K2TeO4 (I4/mmm)
functional: r2SCAN+rVV10
E_f: -1.61 eV per atom

CsCaO3H3 (No. 1)
functional: r2SCAN+rVV10
E_f: -1.82 eV per atom

Y5Co2Zn4 (P2/m)
functional: r2SCAN
E_f: -0.25 eV per atom

MnReI6 (P-62m)
functional: r2SCAN+U+rVV10
E_f: -0.30 eV per atom

Ta2HfUC4 (No. 194)
functional: r2SCAN
E_f: -0.77 eV per atom

OsAc2LiO6 (No. 14)
functional: r2SCAN
E_f: -2.72 eV per atom

W2TiC3 (No. 194)
functional: r2SCAN
E_f: -0.33 eV per atom

ordered Na0.75Li1.25FeO3 (No. 5)
functional: r2SCAN+U
E_f: -1.74 eV per atom